ordered GaSe₀.₇₅S₀.₂₅ (P3m1, #156); LDA; electron band mass: 0.16 mₑ
GaTe, nanosheet; LDA; calculated smallest valence-to-conduction band gap at the same k-point: 1.711 eV